First-principles data

Crystal, Symmetry, Method, Thermodynamic critical field H_c at 0 K [mT]
ordered Ta₀.₅Nb₀.₅C, P6₃/mmc, "derived from Eliashberg theory (on r2SCAN's linear response, with PBEsol's spin-orbit correction)", 0